Calculations on an isolated Ge adatom on the clean, Ti-terminated TiN(111) surface with r2SCAN+rVV10 (remark: this method missed its lab check on barriers; the program warned about an electronic state; the slab's magnetism may be an artefact) yield an adatom migration barrier for hopping in the most favourable direction of 0.237 eV.

Calculations on the etch step (*Cl)(*PCl)InCl2 → the surface without it + InCl3(g) (InCl3 leaving; once the site has reacted with 3 Cl2) on bare InP(110) (1.47 nm² cell) with RPBE//r2SCAN+rVV10 (remark: not checked against measurements; it's only for a move to another site) yield a ΔE_rxn before desorption of the products of 0.00 eV.

Calculations on the wet-etch step in which aqueous OH⁻ breaks the Si-N bond of the SiCN cluster model SiF₃-NHCH₃ (microsolvated by 3 extra waters, 1 mol/L etchant, associative route) with ωB97M-V/SMD//B3LYP-D4 (remark: this method missed its lab check; the change with temperature is unreliable; ωB97M-V's Si-N barriers are far below those from measured etch rates) yield a Gibbs free energy of activation ΔG‡ at 80 °C for the greatest climb from the reactants or any previously reached minimum of 47.5 kJ/mol and a log10 of the Eyring rate constant per bond (s⁻¹) at 80 °C and 1 M etchant of 5.8.

Calculations on an In atom (bonded to 6 O; 2.11 Å from the defect) at an O vacancy (charge +2; the missing O was bonded to 2 In and 1 Ga; nearest metals Ga at 1.7 Å, In at 2.1 Å, In at 2.3 Å, In at 3.2 Å and Ga at 3.3 Å) in amorphous phase of In-Ga-Zn-O with 3:1:1 cation stoichiometry with LAK on r2SCAN geometries (remark: such values missed their lab check, which had only other elements; a learned potential made the glass) yield a ¹¹⁵In NMR quadrupolar coupling parameter C_Q of -187 MHz.

Calculations on a single Ag atom adsorbed at the B step edge (triangular microfacet) of Pd(111) with transition-state theory on PBEsol (remark: the same calculation in r2SCAN+rVV10 missed its lab check on barriers; the program warned about an electronic state; the prefactor is assumed, and may be tenfold off) yield an exchange rate per path for step descent at 25 °C of 8900 s⁻¹, an exchange rate per path for step descent at 100 °C of 400000 s⁻¹, an exchange rate per path for step descent at 250 °C of 3e+07 s⁻¹ and an exchange rate per path for step descent at 400 °C of 3.3e+08 s⁻¹.

With HSE06 (relaxed in HSE06), we obtain for interstitial hydrogen in amorphous tin zinc oxide (Sn:Zn = 2:1) (remark: a learned potential made the glass; not checked against measurements; in r2SCAN it would probably ionise first at most sites; a larger cell would probably lower r2SCAN's barrier at some sites) a SD over sites of the lowest one-hop barrier, H moving among the metal atoms, q = -1 of 0.30 eV.

With r2SCAN molecular dynamics, we obtain for one impact of a neutral 50 eV Ar atom on (0001) surface of α-quartz SiO₂ with 9.7 geminal silanols per nm², after 6.3 OH/nm² have been substituted by F (incident along the normal, aimed at a point 0.1 Å from the highest Si atom, on a line that passes 1.10 Å from F 0.1 Å above the top and 1.50 Å from O 0.4 Å below the top, slab at 0 K) (remark: not checked against measurements; one trajectory, not a mean) a kinetic energy Ek of Ar after scattering from the surface of 1.28 eV, an E_out/Ein for reflected Ar of 2.6 %, a polar exit angle θf of scattered Ar, measured from the normal of 22 ° and a scattering angle of reflected Ar relative to the incident direction of 158 °.

Calculations on Al(CH₃)Cl₂ adsorbed on the Al/Cu-terminated (001) surface of η2-CuAl, indexed with b < c < a with r2SCAN+rVV10//rev-vdW-DF2 (remark: the same calculation in rev-vdW-DF2 missed its lab check on binding energies) yield a ΔG of adsorption at 200 °C and a pressure of 10 Pa, harmonic adsorbate model of -0.90 eV, a ΔG of adsorption at 300 °C and a pressure of 10 Pa, harmonic adsorbate model of -0.63 eV and a ΔG of adsorption at 400 °C and a pressure of 10 Pa, harmonic adsorbate model of -0.37 eV.